First-principles data

[r2SCAN with HSE06's shift] amorphous Ge39Sb28Te33 (remark: a learned potential made the glass; this method failed a lab check: Tauc gap, between like materials): theoretical Tauc gap = 0.297 eV
[r2SCAN with HSE06's shift] amorphous Ge5Sb17Te23Se55 (at.%): theoretical Tauc gap = 1.223 eV, refractive index at 1550 nm = 3.228